compound; symmetry; system; theory; remark; result
tetragonal AgAlSnTe4; I-4; conduction electrons; HSE06+SOC; -; "Seebeck coefficient α for a doping density of 1e+18/cm³ at 900 K -530 μV/K; Seebeck coefficient α for a doping density of 1e+19/cm³ at 900 K -346 μV/K; Seebeck coefficient α for a doping density of 1e+20/cm³ at 900 K -177 μV/K; Seebeck coefficient α for a doping density of 1e+21/cm³ at 900 K -89 μV/K"
cubic NdRh3C; Pm-3m; conduction electrons; r2SCAN+SOC; The undoped crystal's own electrons and holes change the coefficient by 10 μV/K or more up to 10²¹ per cm³ at 300 K, up to 10²¹ at 600 K and up to 10²¹ at 900 K, and the second set's often at heavier doping and lower temperature too. Those values hang on the overlap, and on giving electrons and holes the same relaxation time. r2SCAN can close a real gap. In the DFT code and without spin-orbit coupling, HSE06 gives these bands no gap; "Seebeck coefficient α for a doping density of 1e+18/cm³ at 900 K -13 μV/K; Seebeck coefficient α for a doping density of 1e+19/cm³ at 900 K -13 μV/K; Seebeck coefficient α for a doping density of 1e+20/cm³ at 900 K -14 μV/K; Seebeck coefficient α for a doping density of 1e+21/cm³ at 900 K -20 μV/K"
orthorhombic rubidium fluoroberyllate; Pnma; conduction electrons; HSE06+SOC; -; "Seebeck coefficient α for a doping density of 1e+18/cm³ at 900 K -548 μV/K; Seebeck coefficient α for a doping density of 1e+19/cm³ at 900 K -352 μV/K; Seebeck coefficient α for a doping density of 1e+20/cm³ at 900 K -168 μV/K"
cubic HfRhBi; F-43m; conduction electrons; HSE06+SOC; -; "Seebeck coefficient α for a doping density of 1e+18/cm³ at 900 K -387 μV/K; Seebeck coefficient α for a doping density of 1e+19/cm³ at 900 K -358 μV/K; Seebeck coefficient α for a doping density of 1e+20/cm³ at 900 K -213 μV/K; Seebeck coefficient α for a doping density of 1e+21/cm³ at 900 K -145 μV/K"